Simulation summary

MgCd2Zn3S6 (space group P3m1) | mBJ | conduction-band effective mass 0.29 m0
In1 K2 S4 Sc1 (space group P-3m1, No. 164) | r2SCAN | conduction-band effective mass 0.98 m0